{"compound": "InAl3P4", "space_group": "P-43m, #215", "system": "Mn_i, an ordered alloy", "method": "HSE06", "nearest-neighbour distance dNN of Mn (neighbour: P), charge +2 [angstrom]": 2.39, "nearest-neighbour distance dNN of Mn (neighbour: P), charge +1 [angstrom]": 2.43, "nearest-neighbour distance dNN of Mn (neighbour: P), charge 0 [angstrom]": 2.38}